{"formula": "Pd4Pt3", "sg": "Imm2", "xc": "PET-OMat-S (machine-learned potential)", "frequency of the lowest Γ-point optical mode (negative values denote imaginary frequencies) [1/cm]": 38.90}
{"formula": "L12 VPd3", "case": "+1.5% strain applied along the [001] axis", "xc": "PBEsol", "remark": "doubtful", "mean Fermi velocity ⟨vF⟩ [10⁵ m/s]": 2.116}
{"formula": "tetragonal Cu4NiCd", "sg": "P4/mmm", "xc": "MS-B86bl", "remark": "doubtful: it includes the strain energy of another functional's geometry", "formation enthalpy [eV atom⁻¹]": 0.07}
{"formula": "trigonal Ni4In3Sn2Sb", "sg": "P3m1", "case": "-2.4% isotropic strain within the (0001) plane", "xc": "r2SCAN-L", "density of states within about 0.2 eV of the Fermi energy [states/eV per atom]": 0.367}
{"formula": "orthorhombic LaYMnRh2", "sg": "Pmmn", "xc": "r2SCAN", "density of states within about 0.4 eV of the Fermi energy [states/eV per atom]": 0.666, "spin polarization near EF [%]": -15.79, "maximum site-projected spin moment [Bohr magnetons]": 4.021, "ΔE vs. Pmmm order [meV per atom]": -6.945}
{"formula": "orthorhombic CoPtAgCu", "sg": "Pmm2", "xc": "EAM (force field)", "remark": "without LO-TO splitting", "top zone-centre optical mode [1/cm]": 251}
{"formula": "AuPF6", "sg": "C2/c", "xc": "LDA", "remark": "doubtful: it includes the strain energy of another functional's geometry", "total energy with respect to the Fm-3m structure [meV per atom]": -64.45}
{"formula": "orthorhombic BeSiN2", "sg": "Pna21", "xc": "LDA", "theoretical energy gap [eV]": 4.99}